Computed values

At the HSE06 level, Ni on Si's site in 3C-SiC (F-43m) (3C polytype, charge 0, spin 1, about Cs symmetry, nucleus: Ni with 4 C at 1.95 to 1.96 Å, part of the defect and with the most spin) (remark: transition-metal guests' couplings missed their lab check; much of the isotropic part may be the PAW potential's error; the orbital term is left out, and may be large) shows a smallest-magnitude principal value of the ⁶¹Ni hyperfine tensor of 7.58 MHz, a ⁶¹Ni A-tensor principal value (middle by magnitude) of 20.8 MHz, a principal component of A(⁶¹Ni) with the largest absolute value of 77.8 MHz and a core-polarization contribution to the ⁶¹Ni isotropic hyperfine coupling constant of 54.2 MHz.